First-principles data

| compound | space group | method | bulk modulus [GPa] |
|---|---|---|---|
| Lu₅Pb₃ | P6₃/mcm | r2SCAN | 69 |
| Ni₂CrSe₄ | Imma | r2SCAN | 73 |
| TiNb₃N₄ | Pm-3m | r2SCAN | 318 |
| Ca₃PI₃ | I4₁32 | r2SCAN | 24 |